Compound & Case & Theory & Remark & s-channel spin population in the atom's projector augmented-wave sphere [electrons] & p-electron spin moment of the atom within its PAW sphere [electrons] \\
\hline
non-crystalline InGaZnO$_{4}$ & O atom (neighbours Ga at 1.85 Å (which has 3 O), Zn at 2.02 Å (4 O), In at 2.20 Å (5 O), Zn at 2.29 Å (4 O); 2.61 Å from the defect) at an O vacancy (charge +1; the missing O was bonded to 1 In, 1 Ga and 1 Zn; nearest metals Ga at 1.9 Å, Zn at 2.3 Å, In at 2.5 Å, Zn at 3.2 Å and In at 3.4 Å) & LAK on r2SCAN geometries & a learned potential made the glass; it may ionize in a larger cell; this form is never the stable one in HSE06 & 0.008 & 0.050 \\